strontium calcium silver germanide SrCa2Ag2Ge2 [R-3m] / r²SCAN / Ge NQCC (absolute value) 3.50 MHz / highest zero-field quadrupole resonance frequency of the Ge nuclei 0.584 MHz